- rhombohedral Gd2H4S [R-3m]: HSE theoretical band gap E_g 2.0 eV